Calculated properties

Crystal	Space group	Case	Method	Electron effective mass [m_e]
Pb2ZrGeO6	#38	fixed Pb2ZrSnO6 cell	GGA-PBEsol	0.48
rock-salt rubidium bromide	-	biaxially strained by -1.5% in the (110) plane	DFT-LDA	0.33